DFT results

amorphous InGaZnO4 of low density (4.75 g/cm³), O atom (bonded to 2 In, 1 Ga and 1 Zn; 3.39 Å from the defect) at an O vacancy (charge 0; the missing O was bonded to 3 In and 1 Ga; nearest metals In at 1.6 Å, In at 2.2 Å, In at 2.5 Å, Ga at 2.6 Å and Zn at 3.4 Å) by r²SCAN (remark: not checked against measurements; a learned potential made the glass; with the core hole its sign may differ) -> initial-state chemical shift of the O 1s binding energy from its mean in the defect-free film -0.01 eV, initial-state ΔBE(O 1s) vs. the same atom without the defect 0.10 eV